Simulation summary

vdW-DF-cx+U gives BaCoSeSO8 (Cm) (spins 120° spiral) a net spin moment of 0.00 μB/atom.
r2SCAN meta-GGA gives ordered Hf2.5Zr0.5C (C2) (lattice parameters set to Hf5ZrO2 values) an electronic density of states near the Fermi level (within about 0.2 eV) of 0.646 states/eV per atom.